We ran RPBE on 4H-SiC [P6$_{3}$mc, #186] (started as P63mc (form 2)) (remark: doubtful: it includes the strain energy of another functional's geometry) and found that its energy relative to the P3m1 structure is 0.01 meV/atom.